- GdB12(110) slab in Fm-3m, cubic, top layer a half-occupied layer of GdB2, then 5 B: r2SCAN surface energy γ 2.92 J m⁻²
- BeZnSi2P4(001) slab in I-4, tetragonal, top layer a half-occupied layer of P, then BeSi, from the bulk band edges: r2SCAN E_vac − E_VBM 6.07 eV
- Y6Pt13Al4(100) slab in Im-3m, cubic, top layer 4 Pt, then Y and, on the other side, top layer Y4Pt5, then 4 Pt: r2SCAN average surface energy of the two slab faces 1.63 J m⁻², tensile surface stress averaged over both faces and all in-plane directions 0.8 N/m
- Ni2Pt3Zn in P4/mmm, (100) surface, ending in half a plane of Ni2Zn over 3 Pt: r2SCAN displacement of surface nickel atoms away from the middle of the slab -0.27 Å, displacement of surface zinc atoms away from the middle of the slab -0.13 Å
- defect chalcopyrite ZnGa2Te4 in I-4, (100) surface, ending in 2 Te over ZnGa2: r2SCAN+rVV10 energy of occupied surface states above the valence band maximum 0.31 eV, mean of the two principal surface stresses (tension positive) 0.1 N/m
- Bi2Te2O7(010) slab in C2/m, monoclinic, top layer Bi, then 2 O: r2SCAN calculated E_g,surf 2.77 eV
- CaIrO3(011) slab in Cmcm, orthorhombic, top layer 2 O, then O: r2SCAN surface energy γ 1.31 J m⁻²
- GaN, Li substituting for Ga adjacent to Zn substituting for Ga: HSE06 (-1/-2) level relative to the valence band maximum 1.03 eV, (-1/-2) level's depth below the conduction band minimum 2.17 eV, (-2/-3) level relative to the valence band maximum 2.01 eV, (-2/-3) level's depth below the conduction band minimum 1.19 eV
- InAl3N4 in Cm, monoclinic: r2SCAN calculated min. direct gap 2.75 eV
- Be2Ge2As3P(100) slab in C2, monoclinic, top layer a half-occupied layer of As, then BeGe, from the bulk band edges: HSE06 E_vac − E_VBM 5.56 eV
- IrP3O9 in P-1, triclinic, N substituting for O, 2i Wyckoff site with reduced coordinates (0.48, 0.17, 0.23): r2SCAN with HSE06 band edges (remark: further charges may be stable) unpaired electron number in the q = 0 state 1, unpaired electron number in the q = -1 state 0.00
- SrZr4(AsO4)6(0001) slab in R-3, rhombohedral, top layer Zr, then 3 O and 3 O, from the bulk band edges: r2SCAN E_vac − E_VBM 7.98 eV
- Ca2Co3O8(010) slab in P-1, triclinic, top layer O, then O and Ca: r2SCAN+U atom-projected moment m of the Co atoms closest to the surface 0.63 μB
- ScPd2Sn0.5Al0.5 in Fm-3m, random alloy: r2SCAN mean atomic volume 16.7 Å³ per atom
- garnet-type Ca3In2Si3O12, Mg substituting for In: r2SCAN with HSE06 band edges (remark: further charges may be stable) FWHM at 300 K of the luminescence from electron capture by a centre of charge 0 0.77 eV
- Cd4TeSe3 in P-43m, cubic, interstitial Se: r2SCAN+rVV10 with HSE06 band edges zero-phonon line energy E_ZPL for capture of an electron by the defect with charge +1 1.20 eV, Franck–Condon shift for electron capture at charge +1 0.25 eV, average phonon energy ⟨ħω⟩ for electron trapping at a defect of charge +1 21 meV, lower-bound estimate of the Huang–Rhys parameter S for electron trapping in charge state +1 12.0, classical energy barrier to non-radiative electron capture by the defect in charge state +1 0.89 eV, vertical emission energy for radiative electron capture by the +1 state 0.95 eV